Computed values

Task: estimate the HISS result for the point defect C_O in monoclinic HfO2 (space group P21/c) (O site in a shell of 3 Hf, mean radius 2.08 Å, charge states +4 and +3 with net moments of 0 μB and 1 μB respectively, the +3 state being metastable) (remark: it has rearranged away from the named sites; such values missed their lab check).
Answer: photon energy of vertical emission on electron capture at charge +4, if radiative 1.76 eV and vertical photoionization energy for electron emission from charge state +3 4.72 eV

Q: What does r2SCAN on HSE06 geometries give for B_Ge–V_Si in zincblende SiGe (space group F-43m) (atomically ordered alloy, nearly Cs-symmetric defect with q = 0 and S = 1/2)?
A: The total spin population on the B atoms is 0.00 electrons, the total spin population on the Ge atoms is 0.71 electrons and the total spin population on the Si atoms is 0.29 electrons.

Task: estimate the r2SCAN on r2SCAN+rVV10 geometries result for a surface Co atom (bonded to 9 Co, and to C and O of the adsorbate; 0.1 Å above the adsorbate-free surface's top heavy atom) beside intact adsorbed MeCHO on bare Co(0001) surface (surface concentration Γ = 1.19 nm⁻²).
Answer: net Bader charge of the cobalt atom in the ground state 0.12 e, Bader charge on Co in the core-hole state, including the charge of the hole 0.00 e, Co local magnetic moment (spin part, ground state) 1.50 μB and spin magnetic moment localised on the cobalt site with the core-level vacancy present 0.29 μB

Task: estimate the harmonic transition-state theory on RPBE//rev-vdW-DF2 result for the reaction TiF2* → TiF* + F* on Al-terminated γ-TiAl(110) (remark: may include the slab's own magnetism).
Answer: decadic logarithm of the forward rate coefficient in s⁻¹ at 200 °C 1.3, decadic logarithm of the forward rate coefficient in s⁻¹ at 300 °C 3.4, decadic logarithm of the forward rate coefficient in s⁻¹ at 400 °C 4.8 and base-10 logarithm of the per-site reverse rate constant in s⁻¹ at 300 °C and unit coverages 8.8

Q: What does HSE06+rVV10 on r2SCAN+rVV10 geometries give for one Sn atom on free-standing monolayer 1H-MoS2 with two neighbouring S vacancies in the upper face (where it lands from above, in a periodic sheet of 79 atoms)?
A: The HOMO energy relative to the vacuum level on the atom's side is -5.94 eV and the lowest unoccupied eigenvalue aligned to the electrostatic vacuum potential on the atom's side is -4.93 eV.

Q: What does HSE give for the point defect N_i in beta-SiC (3C polytype, charge 0, spin 1/2, about C2v symmetry, nucleus: Si with 4 C at 1.85 to 1.89 Å, 4.41 Å from the atom with the most spin, mean of 4 alike)?
A: The Voronoi spin population of the atom is 0.006 electrons, the net s-electron spin within the atom's projector augmented-wave sphere is 0.001 electrons and the p-projected spin magnetization within the atom's PAW sphere is 0.003 electrons.

Q: What does r2SCAN ΔSCF on r2SCAN+rVV10 geometries give for a Ga atom (bonded to 3 C, and to 3 Mo of the surface) of intact adsorbed GaEt3 on bare Mo(110) (coverage 0.89 per nm²) (remark: its lab check passed, but had no case like this; its calibration, in a metal, may not carry over; at best metastable, as a reacted form is lower)?
A: The gallium 2p3/2 electron binding energy below the Fermi level after calibration against a single experimental peak is 1116.01 eV.

Q: What does PBEsol on r2SCAN geometries give for substitutional Ru on the W site in amorphous W36Si14N50 (averaged over the different sites) (remark: not checked against measurements; a learned potential made the glass; some hops don't start from their lowest state; only 2 sites gave a value; sites were chosen for an easy hop of the host's atom)?
A: The relative activation energy for vacancy hopping vs W (barrier difference less binding) is -0.05 eV.